## one C atom replacing Si in the vicinity of the SiO2/4H-SiC(1-100) interface, 2.8 Å into the 4H-SiC from interface 1, at a site bonded to 4 C
DFT (r2SCAN) results
remark: one site in one model; one charge is only metastable; not converged with the cell's size; the same calculation in HSE06 missed its lab check
transition level above valence band of 4H-SiC (0/-2): 2.95 eV
transition level above valence band of 4H-SiC (-1/-2): 2.98 eV